DFT results

Within DFT-r2SCAN, Al4PAs2Sb (space group Pm) is found to have a directional harmonic mean hole mass ⟨1/m$_h$*⟩⁻¹ of 0.370 m₀. Within GFN1-xTB (tight binding), ordered W$_{0.75}$Mo$_{0.25}$Se$_2$ (space group Imm2) (-2.25% biaxial strain in the (010) plane, other dimensions held) (remark: doubtful) is found to have a directional harmonic mean hole mass ⟨1/m$_h$*⟩⁻¹ of 0.936 m₀. Within DFT (LDA), ZnCd$_2$F$_2$Br$_4$ (space group P4/mmm) (remark: doubtful) is found to have a directional harmonic mean hole mass ⟨1/m$_h$*⟩⁻¹ of 1.062 m₀. alpha-Ga$_2$O$_3$ (space group R$\bar{3}$c) was studied in DFT-PBE, where its directional harmonic mean hole mass ⟨1/m$_h$*⟩⁻¹ equals 1.422 m₀. TlAg$_3$Se$_2$ (space group C2/m) (-2.4% biaxial strain in the (001) plane, other dimensions held) was studied in WC (remark: doubtful), where its directional harmonic mean hole mass ⟨1/m$_h$*⟩⁻¹ equals 0.245 m₀. Within DFT (LDA), ZrSiO4 (space group P21) (on the lattice of ZrTiO4) is found to have a directional harmonic mean hole mass ⟨1/m$_h$*⟩⁻¹ of 1.751 m₀. Within DFT-r2SCAN, Cd$_3$HgZn$_2$Se$_6$ (space group Cm) (on the lattice of Cd3HgZn2S6) is found to have a directional harmonic mean hole mass ⟨1/m$_h$*⟩⁻¹ of 0.254 m₀. Within DFT-PBEsol, Ba$_2$LaNbO$_6$ (space group C2/m) (-3.6% biaxial strain in the (001) plane) is found to have a directional harmonic mean hole mass ⟨1/m$_h$*⟩⁻¹ of 1.997 m₀, an E$_{strained}$ − E$_{unstrained}$ of 22.74 meV atom⁻¹ and an average in-plane normal stress (+ tensile, − compressive) of -6.571 GPa. ZrSi6C7 (space group R3m) was studied in DFT-PBE, where its directional harmonic mean hole mass ⟨1/m$_h$*⟩⁻¹ equals 0.925 m₀. ZnGeN$_2$ (space group R$\bar{3}$m) was studied in PBE+D3, where its directional harmonic mean hole mass ⟨1/m$_h$*⟩⁻¹ equals 0.631 m₀, its VRH shear modulus G equals 92.30 GPa, its VRH Young's modulus equals 239.8 GPa, its stiffness matrix element C11 equals 419.5 GPa and its stiffness matrix element C12 equals 117.6 GPa. Within DFT-PBEsol, willemite-II Si$_3$N$_4$ (space group I$\bar{4}$3d) (+1.6% uniaxial strain along [001]) (remark: doubtful) is found to have a directional harmonic mean hole mass ⟨1/m$_h$*⟩⁻¹ of 1.296 m₀. LuAl$_3$O$_6$ (space group R3) was studied in DFT-PBEsol, where its directional harmonic mean hole mass ⟨1/m$_h$*⟩⁻¹ equals 2.406 m₀. Within GLLB-SC, 3C-GeC (+3% biaxial strain in the (001) plane) is found to have a directional harmonic mean hole mass ⟨1/m$_h$*⟩⁻¹ of 0.334 m₀. Mg$_2$Cd$_4$S$_3$Se$_3$ (space group P3m1) (at 4 GPa) was studied in GLLB-SC, where its directional harmonic mean hole mass ⟨1/m$_h$*⟩⁻¹ equals 0.493 m₀. TiSi$_2$O$_6$ (space group C2) (+2% uniaxial strain along [010], other dimensions held) was studied in DFT-PBEsol, where its directional harmonic mean hole mass ⟨1/m$_h$*⟩⁻¹ equals 2.718 m₀, its E$_{strained}$ − E$_{unstrained}$ equals 0.505 meV atom⁻¹ and its uniaxial stress σ (positive in tension) equals 0.938 GPa. AgAlAs2P2 (space group C2) was studied in DFT-r2SCAN, where its directional harmonic mean hole mass ⟨1/m$_h$*⟩⁻¹ equals 0.546 m₀. Cs$_2$PdF$_6$ (space group Fm$\bar{3}$m) (-1% uniaxial strain along [111]) was studied in SCAN (remark: doubtful), where its directional harmonic mean hole mass ⟨1/m$_h$*⟩⁻¹ equals 5.106 m₀. ordered PbTi$_{0.5}$Zr$_{0.5}$O$_3$ (space group Amm2) was studied in optB86b-vdW, where its directional harmonic mean hole mass ⟨1/m$_h$*⟩⁻¹ equals 0.557 m₀. ordered Mg$_{0.4}$Hg$_{0.6}$Se (space group Imm2) was studied in DFT-PBEsol (remark: doubtful: the gap is so narrow that the bands may be inverted), where its directional harmonic mean hole mass ⟨1/m$_h$*⟩⁻¹ equals 0.085 m₀. ordered Ge$_{0.25}$Si$_{0.75}$ (space group P3m1) was studied in DFT-PBE, where its directional harmonic mean hole mass ⟨1/m$_h$*⟩⁻¹ equals 0.203 m₀. Within DFT (LDA), Pb$_7$S$_5$Te$_2$ (space group C2/m) (remark: doubtful: the gap is so narrow that the bands may be inverted) is found to have a directional harmonic mean hole mass ⟨1/m$_h$*⟩⁻¹ of 0.118 m₀. NaO (space group P$\bar{6}$2m) was studied in DFT-PBEsol, where its directional harmonic mean hole mass ⟨1/m$_h$*⟩⁻¹ equals 2.599 m₀. Within DFT (LDA), ordered AlP$_{0.5}$As$_{0.5}$ (space group R3m) (-3% biaxial strain in the (0001) plane, other dimensions held) is found to have a directional harmonic mean hole mass ⟨1/m$_h$*⟩⁻¹ of 0.311 m₀. MgZn$_2$O$_3$ (space group P3m1) (-0.75% biaxial strain in the (10-10) plane) was studied in DFT-PBEsol, where its directional harmonic mean hole mass ⟨1/m$_h$*⟩⁻¹ equals 0.734 m₀, its E$_{strained}$ − E$_{unstrained}$ equals 0.844 meV atom⁻¹ and its average in-plane normal stress (+ tensile, − compressive) equals -1.340 GPa.